DFT (PBEsol) run on Hf2NbAl(010) slab (space group Cmcm), 9.9 Å slab finished: electronic density of states near the Fermi level (within about 0.2 eV) = 1.108 states/eV per atom
DFT (PBEsol) run on Ca3Mg2Al7(100) slab (space group C2/m), 4.6 Å slab (remark: doubtful) finished: electronic density of states near the Fermi level (within about 0.2 eV) = 0.554 states/eV per atom
DFT (PBEsol) run on La3RuIn, (10-10) film, about 13 Å thick (on the ordered crystal's own axes), with Y for the outermost La finished: electronic density of states near the Fermi level (within about 0.2 eV) = 0.867 states/eV per atom
HSE06 hybrid DFT run on ZrPdIn2 (space group Cmcm) finished: electronic density of states near the Fermi level (within about 0.2 eV) = 0.468 states/eV per atom
r2SCAN meta-GGA run on Cu3Sn (space group P63/mmc) finished: electronic density of states near the Fermi level (within about 0.2 eV) = 0.249 states/eV per atom
r²SCAN+rVV10 run on SbSe2 (space group R-3m), 2D sheet, 1-layer slab finished: electronic density of states near the Fermi level (within about 0.2 eV) = 0.645 states/eV per atom
HSEsol run on CrPd4Au4 (space group I4/mmm) (remark: not the ground state) finished: electronic density of states near the Fermi level (within about 0.2 eV) = 0.375 states/eV per atom, spin polarisation near the Fermi level = 35.71 %, maximum spin magnetic moment on a single atom = 3.843 μ_B
r2SCAN meta-GGA run on TiRhSi(100) slab (space group Pnma), 9.3 Å slab finished: electronic density of states near the Fermi level (within about 0.2 eV) = 0.623 states/eV per atom
HSE06 hybrid DFT run on Y2Cu2Ga(100) slab (space group Immm), 4.1 Å slab finished: electronic density of states near the Fermi level (within about 0.2 eV) = 0.565 states/eV per atom
PBEsol+SOC run on Rh3CoGa4(110) slab (space group P4/mmm), 4.2 Å slab finished: electronic density of states near the Fermi level (within about 0.2 eV) = 0.908 states/eV per atom, maximum spin magnetic moment on a single atom = 1.209 μ_B, maximum absolute site-resolved orbital moment m_orb = 0.132 μ_B
DFT (PBEsol) run on Ti3Ni3GeSi2, (10-10)-cut slab, about 10 Å thick, orientation given in the ordered crystal's axes, with tin in place of the outermost silicon finished: electronic density of states near the Fermi level (within about 0.2 eV) = 0.923 states/eV per atom
mBEEF run on CoPd3(100) slab (space group I4/mmm), 7.6 Å slab finished: electronic density of states near the Fermi level (within about 0.2 eV) = 0.954 states/eV per atom, spin polarisation near the Fermi level = -63.93 %, maximum spin magnetic moment on a single atom = 2.292 μ_B
r2SCAN meta-GGA run on Ti5CN4 (space group I4/mmm) finished: electronic density of states near the Fermi level (within about 0.2 eV) = 0.378 states/eV per atom
vdW-DF3-opt1 run on In6Ga2Bi(110) slab (space group C2/m), 8.5 Å slab finished: electronic density of states near the Fermi level (within about 0.2 eV) = 0.412 states/eV per atom
r2SCAN meta-GGA run on Ru2CuAl3 (space group P4/mmm), (110) surface, 8.6 Å film finished: electronic density of states near the Fermi level (within about 0.2 eV) = 0.446 states/eV per atom
WC run on Ca2Sn2AsP (space group P4mm) finished: electronic density of states near the Fermi level (within about 0.2 eV) = 0.232 states/eV per atom
r2SCAN meta-GGA run on rubidium superoxide(010) slab (space group C2/c), 4.5 Å slab finished: electronic density of states near the Fermi level (within about 0.2 eV) = 1.632 states/eV per atom
BEEF-vdW run on CuZnBi(110) slab (space group F-43m), 10.9 Å slab finished: electronic density of states near the Fermi level (within about 0.2 eV) = 0.392 states/eV per atom
rev-vdW-DF2 run on ZrAgAl (space group P63/mmc), (11-20) surface, 6.8 Å film finished: electronic density of states near the Fermi level (within about 0.2 eV) = 1.113 states/eV per atom
r²SCAN+SOC run on Zr3TiAs4 (space group P3m1), (11-20) surface, 5.6 Å film finished: electronic density of states near the Fermi level (within about 0.2 eV) = 0.474 states/eV per atom
r2SCAN meta-GGA run on Au2Ag(100) slab (space group Cmcm), 4.1 Å slab (remark: doubtful) finished: electronic density of states near the Fermi level (within about 0.2 eV) = 0.271 states/eV per atom
r2SCAN meta-GGA run on Pd5Ag3 (space group Fmmm), (110) surface, 4.5 Å film finished: electronic density of states near the Fermi level (within about 0.2 eV) = 0.778 states/eV per atom
HSEsol+SOC run on La2Rh2Au (space group P4/mbm), (100) surface, 3.7 Å film finished: electronic density of states near the Fermi level (within about 0.2 eV) = 0.539 states/eV per atom
WC run on Nb3Al2 (space group P4/mbm) finished: electronic density of states near the Fermi level (within about 0.2 eV) = 0.410 states/eV per atom